Computed values

| Formula | Space group | Method | Calculated band-gap energy [eV] |
|---|---|---|---|
| SrSb2 | P2_1/m, no. 11 | HSE | 0.0 |
| Ag9Cu | P2/m, no. 10 | r²SCAN | 0.0 |